{"formula": "orthorhombic Ge2O8TiZr", "sg": "No. 71", "xc": "DFT (LDA)", "remark": "doubtful: it includes the strain energy of another functional's geometry", "energy of mixing from TiGeO4 and ZrGeO4 in the Cmmm structure [meV/atom]": 6.299}